Simulation summary

We ran r²SCAN ΔSCF on r²SCAN+rVV10 geometries on a Cl atom (in Cl4W; bonded to W, and to 2 Ru of the surface; Cl-W 2.75 Å, Cl-surface Ru 2.52 Å) of reacted WCl6 (split into Cl4W (on O and Ru) and 2 × Cl (on Ru)) on (0001) face of ruthenium with 25% of its hcp hollows filled by oxygen in a 2×2 superstructure (θ = 0.99 nm⁻²) (remark: its lab check passed, but had no case like this; other products may be lower) and found that its core-level Cl 2p3/2 binding energy (from the Fermi level, calibrated to one measured line) is 198.43 eV.
We ran rev-vdW-DF2 on the reaction Ni(tmeda)Cl2* + Si* → Ni(tmeda)Cl* + SiCl* on Ni/Si-terminated NiSi(010) (axes b < a < c) (tmeda: tetramethylethylenediamine) (remark: this method puts whole depositions too far uphill) and found that its reaction energy (each species adsorbed separately) is -0.73 eV.